First-principles data

## monoclinic Cd5HgO6 (C2/m)
r2SCAN+D4 results
remark: doubtful: it includes the strain energy of another functional's geometry
excess enthalpy over a mechanical mixture of C2/c HgO and C2/c CdO: 24.60 meV per atom